{"compound": "anatase TiO2:Al (2 Al replacing Ti, 1 O vacancy, 8-formula-unit cell)", "system": "most stable configuration found, cell and ions fully relaxed, P-1 symmetry, ideal anatase axes (a ≤ b), single-domain response at fixed strain, T = 0 K", "method": "DFT (LDA)", "remark": "the same calculation in r2SCAN+rVV10 missed its lab check; the anatase cell is partly reconstructed; a lower form of the anatase cell exists; its symmetry isn't settled", "lowest principal value of the static dielectric constant κ": 14.9, "intermediate principal static dielectric constant": 19.2, "largest principal static dielectric constant": 21.9}
{"compound": "anatase phase of TiO2", "system": "(112) thin film, +3% in-plane biaxial strain, C2/c, ideal anatase setting with a ≤ b, single domain, clamped cell, 0 K", "method": "DFT-PBEsol", "remark": "the same calculation in r2SCAN+rVV10 missed its lab check", "lowest principal value of the static dielectric constant κ": 31.1, "intermediate principal static dielectric constant": 70.3, "largest principal static dielectric constant": 84.1}
{"compound": "Ruddlesden-Popper Sr2TiO4 with 1 Sr replaced by La and 1 Ti replaced by Al per 4 formula units", "system": "lowest arrangement found, stress-free, space group Pmm2, the ideal Ruddlesden-Popper cell's axes a ≤ b, single domain at 0 K and fixed strain", "method": "DFT (LDA)", "remark": "the same calculation in r2SCAN+rVV10 missed its lab check", "lowest principal value of the static dielectric constant κ": 19.2, "intermediate principal static dielectric constant": 48.5, "largest principal static dielectric constant": 50.3}
{"compound": "perovskite BaTiO3 with 4 Sn for Ti in 8 formula units", "system": "one quasi-random cell, stress-free, space group Cc, pseudocubic axes a ≤ b ≤ c, single domain at 0 K and fixed strain", "method": "r²SCAN+rVV10 with PBEsol's Born charges and ε∞", "remark": "this method missed its lab check", "lowest principal value of the static dielectric constant κ": 26.1, "intermediate principal static dielectric constant": 27.0, "largest principal static dielectric constant": 29.6}
{"compound": "perovskite BaSnO3", "system": "(110) film at -2% biaxial strain, space group Cmmm, pseudocubic axes a ≤ b, single domain at 0 K and fixed strain", "method": "r²SCAN+rVV10 with PBEsol's Born charges and ε∞", "remark": "not checked against measurements; functionals give different space groups", "lowest principal value of the static dielectric constant κ": 15.6, "intermediate principal static dielectric constant": 16.9, "largest principal static dielectric constant": 18.9}
{"compound": "perovskite SrTiO3 with 1 Mg for Sr in 4 formula units", "system": "stress-free, space group Pm, pseudocubic axes a ≤ b ≤ c, single domain at 0 K and fixed strain", "method": "r²SCAN+rVV10 with PBEsol's Born charges and ε∞", "remark": "this method missed its lab check; the cell is polar, so this may be a frozen ferroelectric's response; omits the quantum motion that keeps real SrTiO3 non-polar", "lowest principal value of the static dielectric constant κ": 23.2, "intermediate principal static dielectric constant": 59.0, "largest principal static dielectric constant": 106}
{"compound": "Sr2TiO4 member of the Ruddlesden-Popper homologous series", "system": "(001) film clamped to the lattice of SrMoO3, space group Fmm2, the ideal Ruddlesden-Popper cell's axes a ≤ b, single domain at 0 K and fixed strain", "method": "DFT-PBEsol", "remark": "the same calculation in r2SCAN+rVV10 missed its lab check; functionals disagree on how polar it is; the cell is polar, so this may be a frozen ferroelectric's response; its symmetry isn't settled", "lowest principal value of the static dielectric constant κ": 17.8, "intermediate principal static dielectric constant": 216, "largest principal static dielectric constant": 510}
{"compound": "perovskite-phase SrHfO3 with 2 interstitial hydrogen and 1 strontium vacancy for every 8 formula units", "system": "most stable configuration found, fully relaxed, Pm symmetry, pseudocubic a ≤ b ≤ c, clamped single-domain values at 0 K", "method": "DFT-PBEsol", "remark": "the same calculation in r2SCAN+rVV10 missed its lab check", "lowest principal value of the static dielectric constant κ": 26.4, "intermediate principal static dielectric constant": 27.8, "largest principal static dielectric constant": 30.1}
{"compound": "rutile TiO2 with 1 Sn for Ti in 8 formula units", "system": "(101) film clamped to the lattice of SnO2, space group P1, the ideal rutile cell's axes, single domain at 0 K and fixed strain", "method": "r²SCAN+rVV10 with PBEsol's Born charges and ε∞", "remark": "this method missed its lab check; for one orientation of the dopants; the cell is polar, so this may be a frozen ferroelectric's response; undoped rutile TiO2 comes out much too soft", "lowest principal value of the static dielectric constant κ": 77.0, "intermediate principal static dielectric constant": 96.7, "largest principal static dielectric constant": 136}
{"compound": "a (111) superlattice of perovskite SrTiO3 and CaTiO3", "system": "1 and 3 cation planes in turn, stress-free, space group P21, pseudocubic axes a ≤ b ≤ c, single domain at 0 K and fixed strain", "method": "DFT (LDA)", "remark": "the same calculation in r2SCAN+rVV10 missed its lab check; functionals disagree on how polar it is; the cell is polar, so this may be a frozen ferroelectric's response; omits the quantum motion that keeps real SrTiO3 non-polar", "lowest principal value of the static dielectric constant κ": 190, "intermediate principal static dielectric constant": 193, "largest principal static dielectric constant": 212}
{"compound": "anatase TiO2 with 1 Ti replaced by Zr in a supercell of 8 formula units", "system": "(001) film at +2% biaxial strain, space group P2, the ideal anatase cell's axes a ≤ b, single domain at 0 K and fixed strain", "method": "r²SCAN+rVV10 with PBEsol's Born charges and ε∞", "remark": "this method missed its lab check; the cell is polar, so this may be a frozen ferroelectric's response", "lowest principal value of the static dielectric constant κ": 28.2, "intermediate principal static dielectric constant": 75.6, "largest principal static dielectric constant": 91.4}
{"compound": "perovskite modification of BaTiO3", "system": "(111) film at 0% biaxial strain, space group Cm, pseudocubic axes a ≤ b ≤ c, single domain at 0 K and fixed strain", "method": "DFT-PBEsol", "remark": "the same calculation in r2SCAN+rVV10 missed its lab check; functionals give different space groups; the cell is polar, so this may be a frozen ferroelectric's response", "lowest principal value of the static dielectric constant κ": 34.4, "intermediate principal static dielectric constant": 63.1, "largest principal static dielectric constant": 75.8}